Computed values

In4PSb3 (R3m) (-3% biaxial strain in the (0001) plane) was studied in PET-OMAD-S (machine-learned potential) (remark: without LO-TO splitting), where its top optical phonon equals 298 cm⁻¹.
WTa2TiN4 (P3m1) was studied in GGA-PBEsol (remark: without LO-TO splitting), where its top optical phonon equals 638 cm⁻¹.
ordered Sn0.625Si0.375 (P-43m) was studied in GFN1-xTB (tight binding) (remark: without LO-TO splitting), where its top optical phonon equals 353 cm⁻¹.
CoSnO3 (R-3) was studied in r²SCAN (remark: without LO-TO splitting), where its top optical phonon equals 620 cm⁻¹.
SnLi2K2Te4 (C222) was studied in PET-OMat-S+D3(BJ) (machine-learned potential) (remark: without LO-TO splitting), where its top optical phonon equals 345 cm⁻¹.
Mg2Cu3In (Cmmm) was studied in PET-OMat-S (machine-learned potential) (remark: without LO-TO splitting), where its top optical phonon equals 278 cm⁻¹.
Ca2BaP2 (P-3m1) (+3% axial strain in the [11-20] direction) was studied in GGA-PBEsol (remark: without LO-TO splitting), where its top optical phonon equals 242 cm⁻¹.
Zn4HgSe2Te3 (R3m) (-1.2% axial strain in the [11-20] direction) was studied in r²SCAN (remark: without LO-TO splitting), where its top optical phonon equals 219 cm⁻¹.